Simulation summary

TaTi3C4 (P-43m) by r2SCAN+SOC -> volume per atom 13.3 Å3/atom
Ni2GeSi (Pmn21), +3% biaxial strain in the (001) plane, other dimensions held by PET-MAD-S 1.6 (machine-learned potential) -> strain energy 23.00 meV atom⁻¹, mean in-plane normal stress in the tension-positive convention 9.119 GPa
FePt2Ni (#123), [100], [001] shear strain component = +1.5% by DFT (LDA) -> magnetic moment 1.14 μB per atom
tripotassium hexafluorogallate (#225) by DFT-r2SCAN -> effective mass of electrons 0.56 m_0
MgZn5O6 (P3m1), on the lattice of CdZn5O6 by DFT (LDA) -> effective mass of electrons 0.16 m_0
ordered Mg0.8Zn0.2O (#87) by DFT-PBE -> ΔE_f -2.45 eV atom⁻¹
NbSiC2 (#186), under 4 GPa pressure by DFT-PBE -> total density of states (TDOS) at E_F 0.442 states/eV per atom
Zr3SiO8 (#10) by PET-OMat-S (machine-learned potential) -> volume per atom 11.8 Å3/atom
ordered Zr0.5Ti0.5N (#65), (010) plane strained biaxially by +1% by DFT-r2SCAN -> longest Ti bond length in the first coordination shell 2.245 Å, lattice strain perpendicular to the (010) planes -0.645 %
cristobalite-type aluminum orthophosphate (#82) by DFT-PBE -> low-frequency dielectric constant 3.8; vs experiment: AlPO4 (phase not stated): static permittivity 3 (microwave dielectric ceramic)
ordered In0.25Ga0.75P (#115) by PBE0 -> computed minimum direct band gap 2.929 eV
Ge2SiP3, sheet, +1.5% biaxial strain in its plane by MACE-MPA-0+D3(BJ) (machine-learned potential) -> strain energy 4.454 meV atom⁻¹, mean normal membrane stress (tension positive) 1.484 N/m
TiTa2W3 (#10) by EAM (force field) -> volume per atom 16.8 Å3/atom
TiSnPt2S8 (#12), (001) plane strained biaxially by +3.6% by DFT-PBE -> effective mass of electrons 0.44 m_0
Bi4NO4I (C2/m) by HSE06@PBE -> computed minimum direct band gap 1.050 eV
CuAgB2H8 (P3m1) by PET-MAD-S 1.6 (machine-learned potential) -> lowest zone-centre optic mode frequency (negative when imaginary) -749.3 cm-1